Formula	Space group	Case	Theory	Remark	Result
α-quartz SiO2	P3221, #154	zirconium–fluorine defect pair (Zr_Si–F_i), charge 0, spin 1/2, about C1 symmetry, nucleus: O with 2 Si at 1.61 Å, 2.42 Å from the atom with the most spin	HSE06	-	¹⁷O isotropic hyperfine coupling constant -6.72 MHz; anisotropic ¹⁷O hyperfine coupling constant b (A∥ = a + 2b) -8.30 MHz; eQV_zz/h at the ¹⁷O nucleus -4.41 MHz; EFG asymmetry parameter η 0.32; Voronoi atomic spin population ρ 0.042 electrons; s contribution to the site's PAW-sphere spin magnetisation 0.001 electrons
free-standing (010) slab of polar orthorhombic (Pca21) HfO2 with 6 cation layers	-	c as the polar axis, uptake of 2 HF per surface in a 26 Å² cell	HSE06 on r2SCAN+rVV10 geometries	not checked against measurements; the bare film is only metastable; sensitive to the arrangement of H	ionisation energy minus that of the adsorbate-free film (taken from the bulk valence band edge, mean of both sides) 0.23 eV